Calculated properties

formula & space group & method & result \\
\hline
AuZn$_{2}$Ga$_{8}$ & C2/m, no. 12 & r2SCAN & shortest Zn–Ga distance 2.57 Å; shortest Ga–Ga bond length 2.60 Å; shortest Au–Ga distance 2.63 Å \\
RbCaZnI$_{5}$ & C2/c, no. 15 & r2SCAN+rVV10 & Ca quadrupolar coupling constant C$_{Q}$ (absolute value) 2.35 MHz; maximum calcium nuclear quadrupole resonance (NQR) frequency 0.499 MHz; zinc electric field gradient (V$_{zz}$) -1.06 ×10²¹ V/m²; quadrupole asymmetry parameter for zinc 0.11; Zn quadrupolar coupling constant C$_{Q}$ (absolute value) 3.13 MHz; maximum zinc nuclear quadrupole resonance (NQR) frequency 0.935 MHz \\